## Si6C5Ge in P1, N substituting for C (site 3 of 5), 1 in 10
GGA-PBE results
density of states within about 0.4 eV of the Fermi level: 0.123 states/eV per atom